- methylated amorphous SiO2 (a model of SiOCH), with 2.8 Si-CH3 and 1.4 OH per nm², (1,3-cyclohexadiene)(p-cymene)ruthenium adsorbed, 1.45 nm² cell, gas at 10 Pa: transition-state theory on ωB97M-V//r2SCAN+rVV10 (remark: not checked against measurements; one patch of a glass that a learned potential made; the slab may have a lower form) lg θ_eq for molecular adsorption at 250 °C, with no reactions considered -5.7
- clean tungsten (110) surface, HfI4 adsorbed on a full inhibitor layer of (dimethylamino)trimethylsilane (bound by SiMe3(NMe2) → SiC5H14N* + ½ H2; 2.0 per nm²), less one molecule per cell,, 1.48 nm² supercell, gas pressure 10 Pa: transition-state theory on r2SCAN+rVV10 (remark: not checked against measurements; with estimated vibrations) lg θ_eq for molecular adsorption at 250 °C, with no reactions considered 0.0
- a-Si3N4 slab terminated by NH2 (4.3 nm⁻²) and NH (4.3 nm⁻²), bis(2,4-dimethylpentadienyl)ruthenium adsorbed, 1.16 nm² supercell, gas pressure 10 Pa: transition-state theory on optB88-vdW//r2SCAN+rVV10 (remark: not checked against measurements; one patch of a glass that a learned potential made; the slab has a lower form) lg θ_eq for molecular adsorption at 250 °C, with no reactions considered -4.8
- amorphous Al2O3 surface with an OH density of 7.2 nm⁻², tricarbonyl(trimethylenemethane)ruthenium adsorbed on a full inhibitor layer of ethanol (bound by EtOH + OH* → C2H5O* + H2O; 5.4 per nm²), less one molecule per cell,, 1.11 nm² supercell, gas pressure 10 Pa: transition-state theory on rev-vdW-DF2//r2SCAN+rVV10 (remark: not checked against measurements; one patch of a glass that a learned potential made; the slab has a lower form; with estimated vibrations) lg θ_eq for molecular adsorption at 250 °C, with no reactions considered -8.0